Simulation summary

sodium lead oxide (Na2Pb2O3) in I2_13; r2SCAN, averaged at 300 K; mean hole effective mass m_h* 0.23 mₑ
Sn2SeS in Pmc21; a calculation of effective masses (r2SCAN on HSE06's structure, without spin-orbit coupling); mean hole effective mass m_h* 0.48 mₑ; DOS effective mass of electrons m_de 0.49 mₑ; effective electron mass m_n* in the direction of lowest mass 0.22 mₑ; electron effective mass in the heaviest direction 0.55 mₑ; energy separation to the next conduction band at the CBM 0.88 eV; hole DOS mass 0.56 mₑ